Formula; Symmetry; Functional; Result
Th2H2TeSe2; R-3m; r2SCAN+rVV10 shifted to the HSE06 gap; "refractive index perpendicular to the c axis at 589 nm 3.02; refractive index along the c axis at 589 nm 3.00"
Rb2LiNp3O12; R-3m; r2SCAN shifted to the HSE06 gap with spin–orbit coupling; "refractive index perpendicular to the c axis at 589 nm 2.30; refractive index along the c axis at 589 nm 2.03"
AuGaSe2; Cc; r2SCAN+rVV10 shifted to the HSE06 gap; "refractive index (589 nm, 30° from c) 3.11; n (E ∥ b, λ = 589 nm) 3.22; principal refractive index at 589 nm (12° from a) 3.28"
NbSbF10; P-1; r2SCAN+rVV10 shifted to the HSE06 gap; "n(589 nm) at 30° from the b axis 1.50; principal refractive index at 589 nm (15° from a) 1.52; refractive index (589 nm, 29° from c) 1.55"
KNa2Sn2Br7; Imm2; r2SCAN+rVV10 shifted to the HSE06 gap; "n (E ∥ a, λ = 589 nm) 2.64; n (E ∥ b, λ = 589 nm) 2.34; refractive index along the c axis at 589 nm 2.55"
Na2MnNpSe4; P2/m; r2SCAN shifted to the HSE06 gap; "refractive index (589 nm, 42° from c) 2.47; principal refractive index at 589 nm (23° from a) 2.78; n (E ∥ b, λ = 589 nm) 2.75"
Pb4PoS3; Amm2; r2SCAN+rVV10 shifted to the HSE06 gap; "n (E ∥ a, λ = 589 nm) 5.55; n (E ∥ b, λ = 589 nm) 5.35; refractive index along the c axis at 589 nm 5.13"
LiAgFeBr5; C2/c; r2SCAN+U+rVV10 shifted to the HSE06 gap; "refractive index (589 nm, 3° from c) 2.12; refractive index at 589 nm for light polarized almost perpendicular to the bc plane 2.18; n (E ∥ b, λ = 589 nm) 2.27"
HgBeTe2; Cm; r2SCAN+rVV10 shifted to the HSE06 gap; "RI (589 nm, ⊥ bc plane) 3.48; n (E ∥ b, λ = 589 nm) 3.51; refractive index along the c axis at 589 nm 3.77"
PbUF6; Cmme; r2SCAN+U shifted to the HSE06 gap; "n (E ∥ a, λ = 589 nm) 1.67; n (E ∥ b, λ = 589 nm) 1.68; refractive index along the c axis at 589 nm 1.67"
Rb2ZnPu3O12; R-3m; r2SCAN shifted to the HSE06 gap; "refractive index perpendicular to the c axis at 589 nm 2.36; refractive index along the c axis at 589 nm 2.19"
SrBe2As2; P-3m1; r2SCAN shifted to the HSE06 gap; "refractive index perpendicular to the c axis at 589 nm 3.36; refractive index along the c axis at 589 nm 3.90"
Rb3Sn2(SO4)2Cl3; C2/m; r2SCAN shifted to the HSE06 gap; "principal refractive index at 589 nm (22° from a) 1.73; n (E ∥ b, λ = 589 nm) 1.79; refractive index (589 nm, 28° from c) 1.79"
CuPd3F9; Cc; r2SCAN shifted to the HSE06 gap; "n (E ∥ b, λ = 589 nm) 2.15; refractive index along the c axis at 589 nm 2.23; RI (589 nm, ⊥ bc plane) 2.39"
C6H8ClNO3; P2_1/c; r2SCAN+rVV10 shifted to the HSE06 gap; "principal refractive index at 589 nm (48° from a) 1.67; n (E ∥ b, λ = 589 nm) 1.69; refractive index (589 nm, 28° from c) 1.85"
Na3LaCe2Se6; C2/m; r2SCAN+rVV10 shifted to the HSE06 gap; "refractive index at 589 nm normal to the ab plane 2.14; n (E ∥ b, λ = 589 nm) 2.27; n (E ∥ a, λ = 589 nm) 2.27"
CsHgScF6; P312; r2SCAN shifted to the HSE06 gap; "refractive index perpendicular to the c axis at 589 nm 1.49; refractive index along the c axis at 589 nm 1.46"
BaTa6O16; Amm2; r2SCAN shifted to the HSE06 gap; "n (E ∥ a, λ = 589 nm) 2.35; n (E ∥ b, λ = 589 nm) 2.10; refractive index along the c axis at 589 nm 2.17"
ordered Mg0.5Cd0.25Zn0.25S; I-42m; r2SCAN shifted to the HSE06 gap; "refractive index perpendicular to the c axis at 589 nm 2.21; refractive index along the c axis at 589 nm 2.19"
NaCmCl4; P-1; r2SCAN+rVV10 shifted to the HSE06 gap; "n(589 nm) at 26° from the b axis 1.76; principal refractive index at 589 nm (44° from a) 1.78; refractive index (589 nm, 30° from c) 1.79"
K3BiNi2O6; C2/m; r2SCAN+U shifted to the HSE06 gap; "refractive index at 589 nm normal to the ab plane 1.94; principal refractive index at 589 nm (27° from a) 2.10; n(589 nm) at 27° from the b axis 2.11"
LiCu2UCl8; P-1; r2SCAN+U shifted to the HSE06 gap; "refractive index (589 nm, 45° from c) 1.74; principal refractive index at 589 nm (44° from a) 1.77; n(589 nm) at 44° from the b axis 1.87"
Gd(TeO3)Br; Pnma; r2SCAN shifted to the HSE06 gap; "n (E ∥ a, λ = 589 nm) 1.90; n (E ∥ b, λ = 589 nm) 1.98; refractive index along the c axis at 589 nm 2.02"
La7HgBr12; R-3; r2SCAN+rVV10 shifted to the HSE06 gap; "refractive index perpendicular to the c axis at 589 nm 1.77; refractive index along the c axis at 589 nm 1.50"
Ba2ZnSnS5; Cmc2_1; r2SCAN+rVV10 shifted to the HSE06 gap; "n (E ∥ a, λ = 589 nm) 2.63; n (E ∥ b, λ = 589 nm) 2.59; refractive index along the c axis at 589 nm 2.51"
LiCrP2S7; C2; r2SCAN+rVV10 shifted to the HSE06 gap; "n (λ = 589 nm, E nearly ⊥ ab) 2.13; n (E ∥ b, λ = 589 nm) 2.32; principal refractive index at 589 nm (3° from a) 2.37"
C4H14ClErO9; C2/c; r2SCAN+rVV10 shifted to the HSE06 gap; "n (E ∥ b, λ = 589 nm) 1.55; principal refractive index at 589 nm (39° from a) 1.56; refractive index (589 nm, 19° from c) 1.65"
C2H5KN3O3PS2; P-1; r2SCAN+rVV10 shifted to the HSE06 gap; "n(589 nm) at 39° from the b axis 1.75; refractive index (589 nm, 46° from c) 1.77; principal refractive index at 589 nm (23° from a) 1.87"
Co3Fe(PO4)4; Pm; r2SCAN+U shifted to the HSE06 gap; "n (E ∥ b, λ = 589 nm) 1.90; principal refractive index at 589 nm (22° from a) 2.10; refractive index (589 nm, 23° from c) 2.29"
PbGeS3; P2_1/c; r2SCAN+rVV10 shifted to the HSE06 gap; "principal refractive index at 589 nm (41° from a) 2.78; refractive index (589 nm, 25° from c) 2.78; n (E ∥ b, λ = 589 nm) 2.85"
SrCoO3; P63/mmc; r2SCAN+U shifted to the HSE06 gap; "refractive index perpendicular to the c axis at 589 nm 2.42; refractive index along the c axis at 589 nm 2.82"
SnTeS4; P2/m; r2SCAN+rVV10 shifted to the HSE06 gap; "refractive index (589 nm, 24° from c) 3.68; principal refractive index at 589 nm (24° from a) 3.94; n (E ∥ b, λ = 589 nm) 4.88"